According to r2SCAN, Cd2 S1 Se4 Te1 in C2/m (1/1 SL) has a mean distance from Te to its 4 nearest neighbours of 2.803 Å and a mean distance from S to its 4 nearest neighbours of 2.572 Å.